TiVMo6 (P4/mmm), W substituting for V, 1 in 4 | vdW-DF3-opt1 (remark: doubtful: it includes the strain energy of another functional's geometry) | substitution energy 0.14 eV